{"compound": "hexagonal Pt6Si2Ge", "space_group": "P-6, No. 174", "method": "BLYP", "remark": "doubtful: it includes the strain energy of another functional's geometry", "mixing enthalpy with respect to P-62m Pt2Ge and P-62m Pt2Si [meV atom⁻¹]": -5.515}
{"compound": "chalcopyrite CuGaSe2", "space_group": "I-42d", "system": "(110) surface, 5.9 Å film", "method": "PBE", "conduction band minimum below the vacuum level [eV]": 4.7, "experiment": "CuGaSe2 (I-42d): electron affinity 4 eV"}
{"compound": "rhombohedral NaLi3Ta4O12", "space_group": "R32, No. 155", "method": "r2SCAN", "D_calc [g/cm3]": 7.297, "average nearest-neighbour interatomic distance [Å]": 1.999, "unit-cell parameter a [Å]": 5.260, "unit cell dimension c [Å]": 27.34, "mean interatomic distance between lithium and its 3 nearest neighbouring atoms [Å]": 2.041, "mean interatomic distance between sodium and its 3 nearest neighbouring atoms [Å]": 2.224}
{"compound": "orthorhombic HfTiSi2O8", "space_group": "Imm2, No. 44", "method": "PBEsol", "volume per atom [A^3/atom]": 10}
{"compound": "cubic TiNi5", "space_group": "F-43m, No. 216", "method": "WC", "density of states within about 0.4 eV of the Fermi energy [states/eV per atom]": 1.062}
{"compound": "hexagonal MoNbTe4", "space_group": "P-6m2, No. 187", "system": "neutral Te monovacancy (next to 3 Nb), calculated in a cell of 24 atoms", "method": "LDA", "density of states within about 0.4 eV of the Fermi energy [states/eV per atom]": 0.281}
{"compound": "monoclinic AgCuIn6", "space_group": "C2/m, No. 12", "system": "(110)-oriented surface, 3.9 Å thick", "method": "r2SCAN", "density of states within about 0.2 eV of the Fermi energy [states/eV per atom]": 0.433}
{"compound": "tetragonal InGaAl2N4", "space_group": "P-42m, No. 111", "system": "Zn on the Al site, dopant: Zn, 12.5%", "method": "PBE", "calculated largest gap near EF [eV]": 1.548, "calculated occupied-unoccupied gap [eV]": 0.000}
{"compound": "rhombohedral Bi2SSeTe", "space_group": "R3m, No. 160", "system": "ultrathin sheet, 2-layer-thick film", "method": "PBE+D3(BJ)", "remark": "doubtful", "conduction band minimum below the vacuum level [eV]": 5.3}
{"compound": "monoclinic InGa2AlO6", "space_group": "Cm, No. 8", "method": "PBE", "unit-cell parameter a [Å]": 12.59, "b lattice parameter [Å]": 3.128, "unit cell dimension c [Å]": 5.978}
{"compound": "tetragonal silver tetrafluoroaurate", "space_group": "I4/mcm, No. 140", "method": "PBEsol", "ΔHf [eV atom⁻¹]": -1.1}
{"compound": "cadmium bromide", "system": "In on the Cd site in a sheet, 1-in-12 replacement", "method": "PBE", "net spin magnetization integrated over the cell [μB]": 1, "largest on-site spin moment [μB]": 0.313}
{"compound": "orthorhombic TiTaW", "space_group": "Imma, No. 74", "system": "neutral Ti monovacancy, 36-atom host supercell, chemical potentials taken from the elemental phases", "method": "r2SCAN", "remark": "doubtful: it includes the strain energy of another functional's geometry", "formation energy [eV]": 2.5}
{"compound": "cubic strontium fluoride", "space_group": "Fm-3m, No. 225", "system": "(111)-oriented surface, 9.9 Å thick", "method": "PET-MAD-S 1.6 (machine-learned potential)", "surface formation energy [J m-2]": 0.5, "experiment": "surface energy 0.43 J/m² (single crystal, (111) face, cleavage)"}
{"compound": "monoclinic ordered NiGe0.5Si0.5", "space_group": "P21/m, No. 11", "method": "PBE", "density of states within about 0.2 eV of the Fermi energy [states/eV per atom]": 0.314}
{"compound": "C54 titanium disilicide", "space_group": "Fddd, No. 70", "system": "(001)-oriented surface, 6.4 Å thick", "method": "PBE", "electron work function [eV]": 3.8, "experiment": "TiSi2 (Fddd): work function 4 eV"}
{"compound": "WP2", "space_group": "C2/m", "system": "(100) surface, 3.7 Å film", "method": "PET-OMAD-S (machine-learned potential)", "surface formation energy [J m-2]": 1.7}
{"compound": "monoclinic magnesium metasilicate", "space_group": "C2/m, No. 12", "system": "(001)-oriented surface, 11.0 Å thick", "method": "PBEsol", "conduction band minimum below the vacuum level [eV]": 3.4}
{"compound": "trigonal ordered Sc0.5In0.5N", "space_group": "P3m1, No. 156", "method": "LDA", "CBM effective mass [mₑ]": 0.22}
{"compound": "trigonal In2GaAl3P6", "space_group": "P31m, No. 157", "method": "SevenNet-0 (machine-learned potential)", "bulk modulus K [GPa]": 75}
{"compound": "AlB3N2AsP", "space_group": "Cm", "method": "PBE", "ΔHf [eV atom⁻¹]": -0.1}
{"compound": "Sn2S3Se", "space_group": "C2/m", "system": "sheet, 2 layers", "method": "r²SCAN+D3(BJ)", "calculated lowest direct bandgap [eV]": 1.286}
{"compound": "bcc iron", "space_group": "Im-3m, No. 229", "system": "Mn substitutional, dopant: Mn, 12.5%", "method": "PBEsol", "density of states within about 0.4 eV of the Fermi energy [states/eV per atom]": 1.089, "spin polarization P close to the Fermi level [%]": 41.53, "net spin magnetization integrated over the cell [μB]": 15.76, "largest on-site spin moment [μB]": 2.073}
{"compound": "rhombohedral ordered AlAs0.5Sb0.5", "space_group": "R3m, No. 160", "system": "neutral Al monovacancy (next to 1 As and 3 Sb), calculated in a cell of 28 atoms", "method": "PBEsol", "average outward displacement of the defect's nearest neighbors [Å]": -0.375, "largest atomic shift in the host crystal [Å]": 0.438}
{"compound": "Si5C3", "system": "ultrathin sheet", "method": "PBE", "calculated band-gap energy [eV]": 1.3}
{"compound": "monoclinic ordered W0.5Mo0.5Si2", "space_group": "C2/m, No. 12", "system": "(100)-oriented surface, 3.9 Å thick", "method": "AM05", "electron work function [eV]": 4.3}
{"compound": "YAl3F12", "space_group": "Im-3m", "method": "PBE", "volume per atom [A^3/atom]": 14}
{"compound": "orthorhombic InB2AlP4", "space_group": "Amm2, No. 38", "system": "Si on the Al site (site 1 of 2), 1-in-4 replacement", "method": "r2SCAN", "unit-cell parameter a [Å]": 3.531, "b lattice parameter [Å]": 7.157, "unit cell dimension c [Å]": 21.18, "mean dopant–neighbour distance over the 4 closest atoms [Å]": 2.276, "ΔV/V (per-atom volumes) [%]": -0.785}
{"compound": "orthorhombic hafnium germanate", "space_group": "Cmmm, No. 65", "system": "N on the O site (next to 1 Ge and 2 Hf), dopant: N, 12.5%", "method": "PBE", "net spin magnetization integrated over the cell [μB]": 1, "largest on-site spin moment [μB]": 0.508}
{"compound": "tetragonal LuCu5", "space_group": "I-4m2, No. 119", "system": "neutral Cu monovacancy (16-fold site), biaxially strained by -2% in the (001) plane, cell of 24 atoms", "method": "PBEsol", "average outward displacement of the defect's nearest neighbors [Å]": 0.017, "largest atomic shift in the host crystal [Å]": 0.045}
{"compound": "HfTaC2", "space_group": "R-3m", "system": "F substituting for C, 1 in 14", "method": "r²SCAN+D3(BJ)-ATM", "substitution energy [eV]": -1.7}
{"compound": "Na2Li2BaSr3H12", "space_group": "P-4m2", "method": "PBE", "remark": "doubtful: the cell and its end members may not have kept one structure", "mixing enthalpy with respect to Fm-3m NaLiBa2H6 and Fm-3m NaLiSr2H6 [meV atom⁻¹]": 3.286}